Computed values

We ran PBE+rVV10L on Nb4Co4Sn3Pb in P-43m and found that its calculated widest gap near the Fermi level is 0.988 eV and its calculated gap between filled and empty levels is 0.988 eV.

We ran r²SCAN on a (001) slab of ThGe2 in No. 63 (9.9 Å slab) (remark: doubtful) and found that its density of states within about 0.2 eV of the Fermi level is 0.480 states/eV per atom.

When the V(Sb)⁰ defect (site 1 of 3) in BiSb3Se2Te4 in No. 8 (30-atom simulation cell) is calculated with PBE+D3(BJ), the mean outward shift of the defect site's first shell of neighbours is -0.062 Å and the largest shift of a host atom is 0.141 Å.

We ran r²SCAN on a (11-20) slab of ZrHfSe4 in No. 166 (5.0 Å slab) (remark: doubtful: it includes the strain energy of another functional's geometry) and found that its surface energy is -0.16 J/m2.

We ran GGA-PBEsol on the (110) surface of CoCuAl in F-43m (5.8 Å film) and found that its work function is 4.78 eV.

When a (101) slab of ZnMgO2 in No. 141 (7.7 Å slab) is calculated with rigid-ion Morse (force field), the surface energy is 1.61 J/m2.

We ran r²SCAN on Pd2Zr3Hf3Si8 in No. 6 and found that its lattice constant a is 6.738 Å, its lattice constant b is 3.786 Å, its lattice constant c is 10.40 Å and its β of the conventional cell is 93.89 °.

When a (100) slab of NiPdSi2 in No. 31 (6.8 Å slab) is calculated with GGA-PBE, the work function is 4.64 eV.

When a (100) slab of ZnYAsO in No. 129 (5.9 Å slab) is calculated with GGA-PBE, the mean distance to the nearest neighbour is 2.313 Å, the distance between the film's outermost nuclei is 4.486 Å and the shortest distance between two atoms is 2.130 Å.

When a (11-20) slab of CdSiCTe in No. 160 (5.8 Å slab) is calculated with PET-OMat-S (machine-learned potential), the surface energy is 0.41 J/m2.

We ran GGA-PBE on a (100) slab of GeSiO4 in No. 65 (9.2 Å slab) and found that its mean distance to the nearest neighbour is 1.784 Å, its distance between the film's outermost nuclei is 8.650 Å and its shortest distance between two atoms is 1.708 Å.

We ran RPBE on a (100) slab of Al3As2Bi in No. 119 (4.2 Å slab) (remark: doubtful: it includes the strain energy of another functional's geometry) and found that its surface energy is 0.38 J/m2.

We ran GGA-PBEsol on the (111) surface of Rh in Fm-3m (4.4 Å film) and found that its surface energy is 2.44 J/m2.

We ran HSE on Sn2Au2ScLu in No. 115 (remark: doubtful: it includes the strain energy of another functional's geometry) and found that its energy of mixing from ScAuSn and LuAuSn in the F-43m structure is 2.093 meV/atom.

When orthorhombic PtSi in No. 62 is calculated with r²SCAN, the density of states within about 0.4 eV of the Fermi level is 0.217 states/eV per atom.

When Y6GaBCPb in No. 99 is calculated with GGA-PBE (remark: doubtful: it includes the strain energy of another functional's geometry), the formation energy is -0.46 eV/atom.